DFT results

formula  symmetry  system  method  result
KCN  Pmmn  (101) surface, ending in CN over K, from the bulk band edges  HSE06  electron affinity (EA) 0.41 eV
orthorhombic Si4Y5  Pnma, orthorhombic  dilute B atom occupying a Si lattice site  r²SCAN  enthalpy of dissolution per solute atom at saturation 0.94 eV; solute relaxation volume -8.2 Å³ per solute atom